{"compound": "V3Ni2Pd2As4", "space_group": "Pm", "method": "r²SCAN", "mean V Bader volume [Å³]": 10.8, "mean Ni Bader volume [Å³]": 12.1, "mean Pd Bader volume [Å³]": 17.3, "mean As Bader volume [Å³]": 19.0}
{"compound": "Y2CuO4", "space_group": "Cmce", "method": "r²SCAN", "mean Y Bader volume [Å³]": 12.2, "mean Cu Bader volume [Å³]": 11.8, "mean O Bader volume [Å³]": 12.8}
{"compound": "CoBrF", "space_group": "C2/m", "method": "r2SCAN+U+rVV10", "mean Co Bader volume [Å³]": 10.6, "mean Br Bader volume [Å³]": 30.8, "mean F Bader volume [Å³]": 13.6}
{"compound": "MgHfRh2", "space_group": "P4/mmm", "method": "r²SCAN", "mean Mg Bader volume [Å³]": 5.4, "mean Hf Bader volume [Å³]": 12.5, "mean Rh Bader volume [Å³]": 23.1}
{"compound": "Tc3Se4F", "space_group": "P-1", "method": "r2SCAN+rVV10", "mean Tc Bader volume [Å³]": 13.2, "mean Se Bader volume [Å³]": 25.8, "mean F Bader volume [Å³]": 15.7}
{"compound": "CaNi2Al2", "space_group": "P4/nmm", "method": "r²SCAN", "mean Ca Bader volume [Å³]": 13.3, "mean Ni Bader volume [Å³]": 24.7, "mean Al Bader volume [Å³]": 10.4}
{"compound": "Y2ScSi2", "space_group": "P4/mbm", "method": "r²SCAN", "mean Y Bader volume [Å³]": 17.2, "mean Sc Bader volume [Å³]": 18.5, "mean Si Bader volume [Å³]": 29.3}
{"compound": "BaIrZn2Ga", "space_group": "P4/mmm", "method": "r²SCAN", "mean Ba Bader volume [Å³]": 27.7, "mean Ir Bader volume [Å³]": 26.5, "mean Zn Bader volume [Å³]": 19.8, "mean Ga Bader volume [Å³]": 21.1}
{"compound": "CuMnS2", "space_group": "Cm", "method": "r²SCAN", "mean Cu Bader volume [Å³]": 13.0, "mean Mn Bader volume [Å³]": 11.4, "mean S Bader volume [Å³]": 25.7}
{"compound": "C19H14N2O4", "space_group": "P-1", "method": "r2SCAN+rVV10", "mean C Bader volume [Å³]": 9.4, "mean H Bader volume [Å³]": 5.5, "mean O Bader volume [Å³]": 15.7, "mean N Bader volume [Å³]": 14.2}
{"compound": "NbIr3In2", "space_group": "P4/mmm", "method": "r²SCAN", "mean Nb Bader volume [Å³]": 12.4, "mean Ir Bader volume [Å³]": 19.6, "mean In Bader volume [Å³]": 14.0}
{"compound": "NiAu2AlO6", "space_group": "C2/c", "method": "r2SCAN+U", "mean Ni Bader volume [Å³]": 8.0, "mean Au Bader volume [Å³]": 15.8, "mean Al Bader volume [Å³]": 3.7, "mean O Bader volume [Å³]": 11.2}
{"compound": "Sc2Zr4In3C3", "space_group": "C2/c", "method": "r²SCAN", "mean Sc Bader volume [Å³]": 11.1, "mean Zr Bader volume [Å³]": 14.8, "mean In Bader volume [Å³]": 30.7, "mean C Bader volume [Å³]": 15.9}
{"compound": "CaLaAgGa", "space_group": "F-43m", "method": "r²SCAN", "mean Ca Bader volume [Å³]": 14.9, "mean La Bader volume [Å³]": 25.0, "mean Ag Bader volume [Å³]": 31.2, "mean Ga Bader volume [Å³]": 33.3}
{"compound": "Na3Nd2YTe6", "space_group": "C2/m", "method": "r2SCAN+rVV10", "mean Na Bader volume [Å³]": 10.1, "mean Nd Bader volume [Å³]": 21.2, "mean Y Bader volume [Å³]": 16.6, "mean Te Bader volume [Å³]": 49.6}
{"compound": "Y8NiSe3S4", "space_group": "R-3m", "method": "r²SCAN", "mean Y Bader volume [Å³]": 15.8, "mean Ni Bader volume [Å³]": 29.3, "mean Se Bader volume [Å³]": 30.8, "mean S Bader volume [Å³]": 28.1}
{"compound": "Sc7BCl12", "space_group": "R3", "method": "r²SCAN", "mean Sc Bader volume [Å³]": 11.0, "mean B Bader volume [Å³]": 21.4, "mean Cl Bader volume [Å³]": 28.5}
{"compound": "C20H18Cr", "space_group": "P2_1/c", "method": "r2SCAN+rVV10", "mean Cr Bader volume [Å³]": 13.8, "mean C Bader volume [Å³]": 11.2, "mean H Bader volume [Å³]": 7.0}
{"compound": "Mn3SnCl8", "space_group": "R-3m", "method": "r2SCAN+U+rVV10", "mean Mn Bader volume [Å³]": 11.7, "mean Sn Bader volume [Å³]": 21.1, "mean Cl Bader volume [Å³]": 29.6}
{"compound": "ScRuAl", "space_group": "Imma", "method": "r²SCAN", "mean Sc Bader volume [Å³]": 11.4, "mean Ru Bader volume [Å³]": 28.2, "mean Al Bader volume [Å³]": 10.2}
{"compound": "MnHBr4", "space_group": "P-1", "method": "r2SCAN+U+rVV10", "mean Mn Bader volume [Å³]": 10.9, "mean H Bader volume [Å³]": 4.2, "mean Br Bader volume [Å³]": 34.1}
{"compound": "Ga2RhC4O4Cl7", "space_group": "P-1", "method": "r2SCAN+rVV10", "mean Ga Bader volume [Å³]": 10.8, "mean Rh Bader volume [Å³]": 19.1, "mean C Bader volume [Å³]": 9.5, "mean O Bader volume [Å³]": 19.5, "mean Cl Bader volume [Å³]": 32.7}
{"compound": "CaHf5N6", "space_group": "C2/m", "method": "r²SCAN", "mean Ca Bader volume [Å³]": 10.1, "mean Hf Bader volume [Å³]": 11.2, "mean N Bader volume [Å³]": 12.7}
{"compound": "Cs4BeSb2", "space_group": "R-3m", "method": "r2SCAN+rVV10", "mean Cs Bader volume [Å³]": 44.1, "mean Be Bader volume [Å³]": 6.1, "mean Sb Bader volume [Å³]": 70.3}
{"compound": "Sc3Ag2Zn", "space_group": "P-3m1", "method": "r²SCAN", "mean Sc Bader volume [Å³]": 12.2, "mean Ag Bader volume [Å³]": 27.9, "mean Zn Bader volume [Å³]": 24.6}
{"compound": "C14H12Cl6Si2", "space_group": "P-1", "method": "r2SCAN+rVV10", "mean Si Bader volume [Å³]": 4.6, "mean C Bader volume [Å³]": 11.1, "mean H Bader volume [Å³]": 6.7, "mean Cl Bader volume [Å³]": 32.1}
{"compound": "Ce3O3S2", "space_group": "Pnma", "method": "r²SCAN", "mean Ce Bader volume [Å³]": 17.7, "mean O Bader volume [Å³]": 13.6, "mean S Bader volume [Å³]": 26.9}
{"compound": "Y2CBr2", "space_group": "P-3m1", "method": "r2SCAN+rVV10", "mean Y Bader volume [Å³]": 14.4, "mean C Bader volume [Å³]": 21.5, "mean Br Bader volume [Å³]": 34.0}
{"compound": "FeNi6Cu", "space_group": "P-6m2", "method": "r²SCAN", "mean Fe Bader volume [Å³]": 10.2, "mean Ni Bader volume [Å³]": 11.0, "mean Cu Bader volume [Å³]": 10.5}
{"compound": "CuGeF5", "space_group": "Immm", "method": "r²SCAN", "mean Cu Bader volume [Å³]": 12.9, "mean Ge Bader volume [Å³]": 5.7, "mean F Bader volume [Å³]": 14.6}
{"compound": "NiFe2I8", "space_group": "C2/m", "method": "r2SCAN+U+rVV10", "mean Ni Bader volume [Å³]": 12.8, "mean Fe Bader volume [Å³]": 14.0, "mean I Bader volume [Å³]": 45.5}
{"compound": "Er2CuGe4O12", "space_group": "P-1", "method": "r2SCAN+U", "mean Er Bader volume [Å³]": 12.8, "mean Cu Bader volume [Å³]": 10.5, "mean Ge Bader volume [Å³]": 7.8, "mean O Bader volume [Å³]": 15.0}